Calculated properties

Compound	System	Functional	Ionization energy [eV]
WMoS4	sheet, -0.75% biaxial strain in its plane	DFT-PBEsol	5.82